DFT results

[r²SCAN+rVV10] glassy AlCaSiOxNy (Al:Ca:Si = 54:30:16, O:N = 62:38) (remark: a learned potential made the glass): high-frequency dielectric constant = 3.34, static permittivity ε_s = 10.5